First-principles data

## a-InGaZnO4 cooled at a rate of 3 × 10¹² K/s, O atom (bonded to 1 In and 2 Ga; 3.28 Å from the defect) at an O vacancy holding two H (charge +2; as one H on metal and a hydroxyl; the missing O was bonded to 2 In and 1 Ga; nearest metals Ga at 1.9 Å, In at 2.0 Å, In at 2.3 Å, Ga at 3.3 Å and Zn at 3.6 Å)
DFT (r2SCAN) results
remark: not checked against measurements; a learned potential made the glass; without the cell's charged background, about 0.2 eV higher per unit of positive charge; with the core hole its sign may differ
initial-state O 1s core-level binding energy shift relative to the O average in the defect-free film: 0.13 eV
initial-state chemical shift of the O 1s XPS binding energy from the same atom's defect-free value: 0.00 eV